Calculated properties

Task: estimate the MACE-MPA-0 (machine-learned potential) result for Ti3ReNi2 (P4/mmm, No. 123) ([100] axis strained uniaxially by +3%).
Answer: strain energy per atom 6.141 meV atom⁻¹ and uniaxial stress (+ tensile, − compressive) 4.671 GPa

Q: What does r²SCAN+D4 give for Cd3ZnS3Te (P3m1) (-1.5% biaxial strain in the (0001) plane)?
A: The strain energy per atom is 3.363 meV atom⁻¹ and the average of the two in-plane principal stresses (tension taken as positive) is -1.400 GPa.